crystal  case  functional  remark  harmonic vibrational frequency (intensity-weighted average) [1/cm]  harmonic frequency with H replaced by D [1/cm]
α-cristobalite SiO2(101) with 4.9 single silanols per nm²  band of the rock of CH3 bonded to Si (mixed with the symmetric Si-C stretch of CH3 bonded to Si; Si-O stretch of O bonded to C and Si; the 2nd highest in wavenumber of 3 such; 2 modes per cell) at the reacting site after the step O-H* + SiMe3(OMe) → O-SiMe2(OMe)* + CH4, 1.6 nm² cell  r2SCAN+rVV10  such values missed their lab check in r2SCAN+rVV10; the product may have lower forms  731  596